Simulation summary

crystal; symmetry; system; functional; remark; bulk modulus [GPa]
Mg2GeTe4; I-42m; -; SevenNet-l3i5+D3(BJ) (machine-learned potential); doubtful: it relaxed to a cell whose proportions differ from the given one's by over 8%; 25
LiTiRhSn; #216; lattice parameters set to LiZrRhSn values; DFT (r2SCAN); -; 91
Ba3SnO5; #215; lattice parameters set to Ba3GeO5 values; DFT (PBEsol); -; 97
SrPtSn3; #107; -; DFT (PBEsol); -; 65
Sc4NbGa3; #139; -; MACE-MPA-0 (machine-learned potential); -; 86
hafnium monosilicide (HfSi); #225; -; DFT (PBEsol); -; 128
Li4Au3Sb; #139; -; DFT (r2SCAN); -; 56
Ca2ZnS3; #164; -; DFT (PBEsol); -; 71